DFT results

Mg_Zn + H near the interface of amorphous Al2O3 on amorphous InGaZn4O7, 2.4 Å from interface 1 on the amorphous InGaZn4O7 side; HISS (remark: one site in one model; shallow levels aren't counted); charge state stable throughout the band gap of amorphous InGaZn4O7 1 e
Ti_Zn + H near the interface of amorphous HfO2 on amorphous InGaZn4O7, 2.0 Å from interface 1 on the amorphous InGaZn4O7 side; HISS (remark: one site in one model; shallow levels aren't counted); charge state stable throughout the band gap of amorphous InGaZn4O7 3 e